{"formula": "Ni12Lu2P7", "sg": "P-6", "case": "+3% (0001) biaxial strain", "xc": "GGA-PBEsol", "mean atomic volume [A^3/atom]": 12.1}